DFT results

the Rh adatom on Si-terminated B20 RhSi(111) (ideal cut, lowest-energy termination) was studied in r2SCAN (remark: not checked against measurements; uses lower magnetic states in which it wasn't relaxed; this ideal face wouldn't be stable in equilibrium), where its 300 °C effective formation energy referred to the bulk crystal at stoichiometry equals 0.04 eV.
Within RPBE, the Zr adatom on Al-terminated D023 Al3Zr(103) (ideal cut, lowest-energy termination) (remark: not checked against measurements; its lowest form is Zr on Al's site plus Al adatom; a lower form of the defect may exist; uses lower magnetic states in which it wasn't relaxed; this ideal face wouldn't be stable in equilibrium) is found to have a 300 °C effective formation energy referred to the bulk crystal at stoichiometry of 0.90 eV.
Within RPBE, the Si-site vacancy at the Ni/Si-terminated (110) facet of Ni₃Si (L1_2) (ideal cut, lowest-energy termination) (remark: not checked against measurements; uses lower magnetic states in which it wasn't relaxed) is found to have a 300 °C effective formation energy referred to the bulk crystal at stoichiometry of 0.77 eV.
Paired Os and Al vacancies in tetragonal Os₂Al₃ (space group #139) was studied in PBEsol (remark: the same calculation in r2SCAN missed its lab check on diffusion in compounds; uses lower magnetic states in which it wasn't relaxed), where its effective E_f of the defect in stoichiometric material at 300 °C equals 3.37 eV.
Within RPBE, the Ni surface vacancy on MnP-structured NiSi(010) with mixed Ni–Si termination (ideal cut) (remark: not checked against measurements; its lowest form is Si vacancy plus Ni vacancy plus Si on Ni's site plus Ni adatom; a lower form of the defect may exist; this ideal face wouldn't be stable in equilibrium) is found to have a 300 °C effective formation energy referred to the bulk crystal at stoichiometry of 0.19 eV.
the Os-site vacancy at the Al-terminated surface of the CsCl-type OsAl(111) slab (ideal cut, lowest-energy termination) was studied in RPBE (remark: not checked against measurements; may depend on the cell's size; this ideal face wouldn't be stable in equilibrium; uses lower magnetic states in which it wasn't relaxed), where its 300 °C effective formation energy referred to the bulk crystal at stoichiometry equals -0.73 eV.
Within RPBE, a native molybdenum interstitial (Moᵢ) in cubic Mo₃Al (space group #223) (remark: not checked against measurements) is found to have an effective E_f of the defect in stoichiometric material at 300 °C of 7.11 eV.
Within PBEsol, the Al adatom on Al-terminated L12 Al3Sc(110) (ideal cut, lowest-energy termination) (remark: not checked against measurements) is found to have a 300 °C effective formation energy referred to the bulk crystal at stoichiometry of 0.22 eV.
Within PBEsol, Si_ad on Si/Zr-terminated Zr₂Si(101) (CuAl₂ type) (ideal cut, lowest-energy termination) (remark: not checked against measurements; this ideal face wouldn't be stable in equilibrium) is found to have a 300 °C effective formation energy referred to the bulk crystal at stoichiometry of -0.78 eV.
An iridium monovacancy (VIr) in orthorhombic iridium monosilicide (IrSi) (space group #62) was studied in PBEsol (remark: the same calculation in r2SCAN missed its lab check on diffusion in compounds; the perfect crystal would probably distort at 0 K; the crystal distorts easily, so it may depend on the cell; may not be converged with the cell's size), where its effective E_f of the defect in stoichiometric material at 300 °C equals 1.90 eV.
Within r2SCAN, the Al adatom on Al-terminated CsCl-type RhAl(111) (ideal cut, lowest-energy termination) (remark: not checked against measurements; this ideal face wouldn't be stable in equilibrium) is found to have a 300 °C effective formation energy referred to the bulk crystal at stoichiometry of -0.01 eV.
Within r2SCAN, V_Lu on the Al-terminated C15 Al₂Lu(111) surface (ideal cut, lowest-energy termination) (remark: not checked against measurements) is found to have a 300 °C effective formation energy referred to the bulk crystal at stoichiometry of 2.68 eV.
the Ta adatom on the Al termination of DO22 Al₃Ta(101) (ideal cut, lowest-energy termination) was studied in r2SCAN (remark: not checked against measurements; its lowest form is Ta on Al's site plus Al adatom; this ideal face wouldn't be stable in equilibrium), where its 300 °C effective formation energy referred to the bulk crystal at stoichiometry equals 0.18 eV.